DFT results

PET-OMat-S (machine-learned potential) predicts that a neutral N interstitial in Ta3MoS6Se2 in Imm2 (24-atom cell, from the pure elements) (remark: doubtful: it includes the strain energy of another functional's geometry) has an energy of formation of 1.75 eV.
r2SCAN predicts that S substituting for As (site 3 of 3) in In4Ga4As3Sb5 in Pmm2 (1 in 6) (remark: doubtful) has a substitutional energy of 0.03 eV.
HSE06 gives Al incorporated on the Ga sublattice in orthorhombic LaGaO3 in Pnma, #62 (12.5% Al substitution) a calculated maximum bandgap in the neighbourhood of the Fermi energy of 5.653 eV and a calculated highest occupied to lowest unoccupied eigenvalue gap of 5.653 eV. Experimentally, undoped LaGaO3 (orthorhombic perovskite, Pnma) has a band gap of 4.4 eV.
r2SCAN gives the Y2Co2Ga(100) surface in Cmmm, #65 (3.7 Å slab) (remark: doubtful) an electron work function of 3.12 eV.
r2SCAN predicts that MgCu2O3 in Pmmn, #59 has a D(E) averaged from about 0.4 eV below to about 0.4 eV above EF of 0.369 states/eV per atom.
HSE06 predicts that the (11-20) surface of Pb2CdSeTe2 in P3m1 (10.9 Å film) has an E_vac − E_CBM of 3.65 eV.
LDA gives the (001) surface of HfPdAu2 in Pmmn (20.0 Å film) an electron work function of 4.94 eV.
HSE06 gives a neutral Sr vacancy (site 1 of 7) in BaSr15 in P4/mmm (32-atom cell, Sr-rich) (remark: doubtful: it includes the strain energy of another functional's geometry) an energy of formation of 1.09 eV.